[rev-vdW-DF2] substitutional P at a top-layer Si site of the Si-terminated NbSi2(10-12) surface: height of P relative to the top atomic plane of the clean surface = -0.06 Å, P displacement from the ideal lattice site = 0.07 Å, distance between P and the closest Si atom = 2.46 Å, distance between P and the closest Nb atom = 2.59 Å, net charge on phosphorus (Bader partitioning) = -0.91 e, largest atomic displacement in the host lattice = 0.06 Å
[rev-vdW-DF2] P in place of one Ir atom 2.2 Å below the stepped Ir(211) surface (remark: metastable, as the impurity lies over 1 eV lower away from the site): height of P relative to the top atomic plane of the clean surface = -2.03 Å, P displacement from the ideal lattice site = 0.53 Å, distance between P and the closest Ir atom = 2.35 Å, net charge on phosphorus (Bader partitioning) = 0.38 e, largest atomic displacement in the host lattice = 0.14 Å
[rev-vdW-DF2] Si-terminated (021) surface of C49-TiSi2 containing one P-on-Ti point defect at a depth of 4.5 Å, axes a < c < b, P relaxes off the site (remark: the real surface would probably be partly covered by its own adatoms; metastable, as a structure with a displaced host atom lies over 1 eV lower): height of P relative to the top atomic plane of the clean surface = -4.77 Å, P displacement from the ideal lattice site = 0.85 Å, distance between P and the closest Si atom = 2.36 Å, distance between P and the closest Ti atom = 2.60 Å, net charge on phosphorus (Bader partitioning) = -1.05 e, largest atomic displacement in the host lattice = 0.23 Å
[rev-vdW-DF2] P in place of one Si atom 2.7 Å below the Si-terminated hexagonal MoSi2(10-11) surface: height of P relative to the top atomic plane of the clean surface = -2.66 Å, P displacement from the ideal lattice site = 0.07 Å, distance between P and the closest Mo atom = 2.49 Å, distance between P and the closest Si atom = 2.56 Å, net charge on phosphorus (Bader partitioning) = -0.72 e, largest atomic displacement in the host lattice = 0.13 Å
[rev-vdW-DF2] substitutional P at the Pt site 1.0 Å below the Si-terminated PtSi(011) surface, phosphorus atom shifts off its nominal site on relaxing, crystal axes b < a < c: height of P relative to the top atomic plane of the clean surface = 0.60 Å, P displacement from the ideal lattice site = 1.85 Å, distance between P and the closest Si atom = 2.30 Å, distance between P and the closest Pt atom = 2.45 Å, net charge on phosphorus (Bader partitioning) = -0.65 e, largest atomic displacement in the host lattice = 1.18 Å
[rev-vdW-DF2] adsorbed P atom on CoSi2(111) with Si termination, 2.0 phosphorus atoms per square nanometre, energetically most favourable site: height of P relative to the top atomic plane of the clean surface = 1.36 Å, distance between P and the closest Co atom = 2.30 Å, distance between P and the closest Si atom = 2.43 Å, net charge on phosphorus (Bader partitioning) = -0.65 e
[rev-vdW-DF2] P_Cu in Cu(100) (site depth 5.4 Å): height of P relative to the top atomic plane of the clean surface = -5.35 Å, P displacement from the ideal lattice site = 0.01 Å, distance between P and the closest Cu atom = 2.55 Å, net charge on phosphorus (Bader partitioning) = -0.44 e, largest atomic displacement in the host lattice = 0.05 Å
[rev-vdW-DF2] interstitial P in the subsurface of Al/Sc-terminated Al3Sc(111), P: 1.1 at./nm², strongest-binding site ≤ 2.15 Å deep (remark: a host atom moved far off its site; metastable, as a structure with a displaced host atom lies over 1 eV lower): height of P relative to the top atomic plane of the clean surface = -1.88 Å, distance between P and the closest Al atom = 2.35 Å, distance between P and the closest Sc atom = 2.70 Å, net charge on phosphorus (Bader partitioning) = -2.35 e
[rev-vdW-DF2] transition state for diffusion of P into the Al-terminated γ-TiAl(110) surface, indices of the four-atom cell, 1.5 P atoms/nm², between its most stable site on the surface and that up to 2.15 Å deep (remark: the saddle leads to a state with a displaced host atom): height of P relative to the top atomic plane of the clean surface = -0.52 Å, distance between P and the closest Ti atom = 2.38 Å, distance between P and the closest Al atom = 2.44 Å, net charge on phosphorus (Bader partitioning) = -1.73 e
[rev-vdW-DF2] Al/Ir-terminated IrAl(110) with one Al atom 2.2 Å below the surface replaced by P: height of P relative to the top atomic plane of the clean surface = -2.08 Å, P displacement from the ideal lattice site = 0.17 Å, distance between P and the closest Ir atom = 2.33 Å, net charge on phosphorus (Bader partitioning) = 0.22 e, largest atomic displacement in the host lattice = 0.15 Å